| Formula | Case | Functional | Remark | Result |
|---|---|---|---|---|
| unpassivated clean AlN(10-10) surface | reaction Ga(C2H5)3(g) → Ga(C2H5)2* + C2H5* (dissociative adsorption; Ga(C2H5)2 goes to the N atom and C2H5 to the Al atom) at two top atoms that face each other across a trough (bare Al and bare N), 1.23 nm² surface cell | HSE06-D3(BJ)//r²SCAN+rVV10 | r2SCAN+rVV10 missed its lab check on barriers; a higher saddle may lie on the way | Ea (relative to the adsorbed state) 0.56 eV; saddle-point energy relative to the separated reactants -2.35 eV; reverse barrier height Eb,rev 0.29 eV |
| (110)-oriented silicon in which every top surface atom carries one F atom | etch step F2(g) → F (on a further Si) + F (on the site's neighbour Si), with the surface's Si-Si parted (the first reaction of F2 near the Si-Si chain bond of (*Si)(*SiF)2SiF), 1.25 nm² surface cell | HSE06-D3(BJ)//r²SCAN+rVV10 | r2SCAN+rVV10 missed its lab check on barriers; a lower path may exist; another bond may react more easily | forward barrier from the adsorbed state 0.31 eV; relative TS energy (separated reactants = 0) 0.27 eV; back-reaction barrier 6.92 eV; largest energy rise from any state to a later one on the reaction profile (overall barrier) 0.31 eV |
| a-SiO2 with 2.1 OSiMe3/nm² and 2.1 OH/nm² | etch step (*O)3Si(OH) + HCl(g) → (*O)3SiCl + H2O(g) (HCl replacing OH), Si site with initial Si-O bond lengths of 1.60, 1.61, 1.62 and 1.65 Å, cleavage of the 1.62 Å bond, 1.45 nm² surface cell | RPBE//r²SCAN+rVV10 | r2SCAN+rVV10 missed its lab check on barriers; one patch of a glass that a learned potential made; one site of one small amorphous model | forward barrier from the adsorbed state 1.53 eV; relative TS energy (separated reactants = 0) 1.73 eV; backward barrier from the surface-bound products 0.27 eV; overall activation barrier including desorption (largest uphill energy difference from any state to a later one) 1.73 eV |
| otherwise clean Ge(001)-2×1 | reaction CH3* + H* → CH4(g) (recombinative desorption) at facing atoms of two dimer rows (Ge-CH3 and Ge-H), 2.56 nm² cell | RPBE//r²SCAN+rVV10 | r2SCAN+rVV10 missed its lab check on barriers | activation energy 1.91 eV; backward barrier from the adsorbed products 1.95 eV |
| diamond(111) bearing one H atom on each of its top C atoms | etch step (*C)3CH + HF(g) → (*C)3CF + H2(g) (HF replacing H), 0.88 nm² surface cell | HSE06-D3(BJ)//r²SCAN+rVV10 | r2SCAN+rVV10 missed its lab check on barriers | forward barrier from the adsorbed state 3.84 eV; relative TS energy (separated reactants = 0) 3.74 eV; backward barrier from the surface-bound products 2.98 eV; overall activation barrier including desorption (largest uphill energy difference from any state to a later one) 3.84 eV |
| 3C-SiC(001)-2×1 with the rest of the surface covered by H | reaction SiH4(g) → SiH3* + H* (dissociative adsorption) at the two atoms of one dimer (bare Si and bare Si), 1.52 nm² surface cell | rev-vdW-DF2//r²SCAN+rVV10 | r2SCAN+rVV10 missed its lab check on barriers | Ea (relative to the adsorbed state) 0.17 eV; saddle-point energy relative to the separated reactants -0.27 eV; reverse barrier height Eb,rev 2.52 eV; maximum uphill energy along the reaction pathway, from any state to any later one 0.17 eV |
| bare amorphous Al2O3 surface | ligand transfer O* + Hacnac → O-H* + acnac* (acnac = 4-iminopent-2-en-2-olate), which hands acnac to a top Al atom (originally bonded to 3 O), 1.11 nm² surface cell | HSE06-D3(BJ)//r²SCAN+rVV10 | not checked against measurements; one patch of a glass that a learned potential made | activation energy Ea, referenced to the adsorbed state 0.19 eV; transition-state energy vs. reactants at infinite separation -1.97 eV; transition-state energy relative to the final state, ETS − EFS 0.53 eV; effective activation energy Ea,eff (largest uphill climb from any state to a later one) 0.19 eV |
| otherwise clean InSb(110) | reaction AsH3(g) + Cl* → AsH2* + HCl(g) (exchange with a surface group; the molecule's H atom bonds to the surface group's Cl atom, and the rest of the molecule stays on the surface) at a surface In atom, a neighbouring Sb bears H, 1.80 nm² cell | RPBE//r²SCAN+rVV10 | not checked against measurements; a higher saddle may lie on the way; the barrier may be largely the molecule's release from another site | Ea (relative to the adsorbed state) 1.70 eV; saddle-point energy relative to the separated reactants 1.61 eV; backward barrier from the adsorbed products 1.01 eV |